Computed values

With MACE-MPA-0 (machine-learned potential), we obtain for cubic Fe$_{7}$Mo [#229] a polycrystalline longitudinal sound velocity of 6.008 km/s, a transverse acoustic velocity v$_{T}$ in polycrystalline form of 3.123 km/s and an elastic-constant Debye temperature T$_{D}$ of 452.2 K.
With MACE-MPA-0 (machine-learned potential), we obtain for cubic ordered Hf$_{0.75}$Ti$_{0.25}$N [#221] a polycrystalline longitudinal sound velocity of 6.258 km/s, a transverse acoustic velocity v$_{T}$ in polycrystalline form of 3.403 km/s and an elastic-constant Debye temperature T$_{D}$ of 504.6 K.
With r²SCAN, we obtain for cubic LaPtBi (lanthanum platinum bismuthide) [#216] (on the lattice of DyPtBi) a polycrystalline longitudinal sound velocity of 4.014 km/s, a transverse acoustic velocity v$_{T}$ in polycrystalline form of 1.963 km/s and an elastic-constant Debye temperature T$_{D}$ of 223.8 K.
Calculations on cubic silver oxide with SevenNet-0 (machine-learned potential) yield a polycrystalline longitudinal sound velocity of 3.054 km/s, a transverse acoustic velocity v$_{T}$ in polycrystalline form of 0.734 km/s and an elastic-constant Debye temperature T$_{D}$ of 93.75 K. In the lab, it shows a Debye temperature of 90 K.